## orthorhombic AgMgInSe3 (space group C222, no. 21)
r²SCAN results
net magnetization: 0.00 μB/atom

## Ca3Al2N4 (space group C2/c)
r²SCAN results
net magnetization: 0.00 μB/atom

## monoclinic MgSn2O5 (space group Cc, no. 9)
r²SCAN results
net magnetization: 0.00 μB/atom

## SrV2O5 (space group Pmmn)
r²SCAN results
net magnetization: 0.00 μB/atom